Q: What does r²SCAN + SOC give for mobile holes (h⁺) in RhGaF₆ (#148) (remark: The holes are so heavy that they may hop rather than move in bands, which the calculation assumes)?
A: The Seebeck coefficient at 300 K (doping 1e+18 per cm³) is 847 μV/K, the Seebeck coefficient at 300 K (doping 1e+19 per cm³) is 649 μV/K, the Seebeck coefficient at 300 K (doping 1e+20 per cm³) is 450 μV/K and the Seebeck coefficient at 300 K (doping 1e+21 per cm³) is 249 μV/K.

Q: What does HSE06 hybrid DFT give for antiperovskite TlSm₃C?
A: The undoped carriers of each sign (300 K) is 5e+19 per cm³, the undoped carriers of each sign (600 K) is 1.3e+20 per cm³ and the undoped carriers of each sign (900 K) is 2.5e+20 per cm³.

Q: What does r²SCAN + SOC give for mobile holes (h⁺) in B1 caesium hydride?
A: The Seebeck coefficient at 300 K (doping 1e+18 per cm³) is 575 μV/K, the Seebeck coefficient at 300 K (doping 1e+19 per cm³) is 378 μV/K, the Seebeck coefficient at 300 K (doping 1e+20 per cm³) is 190 μV/K and the Seebeck coefficient at 300 K (doping 1e+21 per cm³) is 60 μV/K.

Q: What does r2SCAN meta-GGA give for magnesium aluminium oxide (#156) (remark: signs depend on the cell's orientation)?
A: The piezoelectric stress coefficient (e15) is -0.06 C/m², the piezoelectric stress coefficient (e22) is -0.11 C/m², the piezoelectric stress coefficient (e31) is -0.03 C/m² and the piezoelectric stress coefficient (e33) is 0.11 C/m².

Q: What does r²SCAN+rVV10 give for CdDyCsSe₃ (#63) (at 300 kelvin)?
A: The cubic forces at classical thermal displacements percent of harmonic is 21, the four phonon percent of heat carrying phonons scattering is 16 and the tunnelling percent of conductivity is 6.

Q: What does r²SCAN+U give for Mn₆SrO₁₁ (#36) (at 600 kelvin)?
A: The lattice thermal conductivity (a) is 3.0 W/(m K), the lattice thermal conductivity (b) is 1.9 W/(m K) and the lattice thermal conductivity (c) is 2.1 W/(m K).

Q: What does r²SCAN+U and HSE06 give for Ni₃Sb₄O₆F₆ (#217) (remark: has imaginary modes)?
A: The electronic permittivity is 3.46, the ionic permittivity is 7.05, the refractive index is 1.86, the birefringence is 0.000, the reflectance below the gap is 0.090 and the electronic polarisability is 28.6 Å³ per formula unit.

Task: estimate the r²SCAN+U result for SrMo₃B₄O₁₂ (#1).
Answer: highest phonon frequency 1445 cm-1, highest longitudinal phonon frequency at gamma 1442 cm-1, mean phonon frequency 521 cm-1, Debye temperature of the mean phonon frequency 1000 K, widest phonon gap 181 cm-1 and zero point energy 96.9 meV/atom

Task: estimate the r2SCAN meta-GGA result for Ta2O5 (Cm).
Answer: strongest Raman line 579 cm-1, strongest Raman line percent of area 8, strongest Raman line efficiency 90 ×10⁻⁹ per cm per sr, total Raman efficiency 1100 ×10⁻⁹ per cm per sr and mean electronic permittivity 4.83
In the lab, Ta2O5 (phase not stated) shows an electronic permittivity of 4.8.

Task: estimate the PBEsol + SOC result for Sn₄AuNi₂ (#166).
Answer: resistivity at 300 K (a) 8.9 μΩ cm and resistivity at 300 K (c) 20 μΩ cm

Q: What does r2SCAN meta-GGA give for double perovskite RuLa₂NaO₆?
A: The mean phonon frequency (Na) is 258 cm-1, the mean phonon frequency (La) is 123 cm-1, the mean phonon frequency (Ru) is 262 cm-1 and the mean phonon frequency (O) is 391 cm-1.

Q: What does r²SCAN + SOC give for n-type carriers in lanthanum lutetium oxide (#62)?
A: The highest power factor over relaxation time (300 K) is 6.6 ×10¹⁰ W/(m K² s), the highest power factor over relaxation time (600 K) is 11 ×10¹⁰ W/(m K² s) and the highest power factor over relaxation time (900 K) is 11 ×10¹⁰ W/(m K² s).

Q: What does r²SCAN+U give for MoSrSbO₆ (#163) (at 300 kelvin)?
A: The median free path (heat carriers) is 16 nm, the median speed (heat carriers) is 2.8 km/s and the median lifetime (heat carriers) is 5.9 ps.

Task: estimate the r²SCAN + SOC result for electrons in NaYO2 (C2/c).
Answer: Seebeck coefficient at 600 K (doping 1e+18 per cm³) -674 μV/K, Seebeck coefficient at 600 K (doping 1e+19 per cm³) -476 μV/K, Seebeck coefficient at 600 K (doping 1e+20 per cm³) -282 μV/K and Seebeck coefficient at 600 K (doping 1e+21 per cm³) -115 μV/K

Task: estimate the r2SCAN meta-GGA result for monoclinic AlGaO₃ (#12) (at 600 kelvin).
Answer: median free path (heat carriers) 26 nm, median speed (heat carriers) 4.1 km/s and median lifetime (heat carriers) 5.7 ps

Q: What does r²SCAN+U give for FeLi₄SbO₆ (#5) (remark: without LO-TO splitting)?
A: The highest zone-center phonon is 649 cm⁻¹.

Q: What does r²SCAN+U and HSE06 give for LiFeP2O7 (P21)?
A: The strongest infrared line is 1096 cm-1, the strongest infrared line's intensity is 2026 km/mol, the total infrared intensity is 9859 km/mol and the highest polar longitudinal frequency is 1257 cm-1.

Q: What does HSE06 + SOC give for n-type carriers in tetragonal cesium hydrogen fluoride?
A: The Seebeck coefficient at 300 K (doping 1e+18 per cm³) is -407 μV/K, the Seebeck coefficient at 300 K (doping 1e+19 per cm³) is -216 μV/K and the Seebeck coefficient at 300 K (doping 1e+20 per cm³) is -70 μV/K.

Q: What does r²SCAN + SOC give for n-type carriers in ammonium trifluoroberyllate (#14)?
A: The Seebeck coefficient at 900 K (doping 1e+18 per cm³) is -574 μV/K, the Seebeck coefficient at 900 K (doping 1e+19 per cm³) is -376 μV/K and the Seebeck coefficient at 900 K (doping 1e+20 per cm³) is -188 μV/K.

Task: estimate the r2SCAN meta-GGA result for In₃Pd₂ (#164).
Answer: vibrational free energy (50 K) 20 meV/atom, vibrational free energy (100 K) 14 meV/atom, vibrational free energy (200 K) -12 meV/atom, vibrational free energy (298 K) -50 meV/atom, vibrational free energy (600 K) -211 meV/atom and vibrational free energy (1000 K) -484 meV/atom

Task: estimate the r2SCAN meta-GGA result for MoLi₆N₄ (#137) (at 300 kelvin).
Answer: frequency below which heat is carried (50%) 83 cm-1 and frequency below which heat is carried (90%) 293 cm-1

Task: estimate the r2SCAN meta-GGA result for TaTiN (#156).
Answer: phonon energy below which half of the resistivity at 77 K lies 18 meV

Task: estimate the HSE06 + SOC result for Sn₄CaTe₅ (#71).
Answer: undoped conductivity over relaxation time (a, 300 K) 0.00042 ×10¹⁸ per Ω m s, undoped conductivity over relaxation time (a, 600 K) 0.069 ×10¹⁸ per Ω m s, undoped conductivity over relaxation time (a, 900 K) 0.56 ×10¹⁸ per Ω m s, undoped conductivity over relaxation time (b, 300 K) 0.00061 ×10¹⁸ per Ω m s, undoped conductivity over relaxation time (b, 600 K) 0.10 ×10¹⁸ per Ω m s and undoped conductivity over relaxation time (b, 900 K) 0.84 ×10¹⁸ per Ω m s

Q: What does r2SCAN meta-GGA give for Np₂Se₅ (#137)?
A: The highest phonon frequency is 177 cm-1, the mean phonon frequency is 115 cm-1, the Debye temperature of the mean phonon frequency is 220 K, the widest phonon gap is 0 cm-1, the zero point energy is 21.3 meV/atom and the isochoric specific heat at 298 K is 0.195 J/(g K).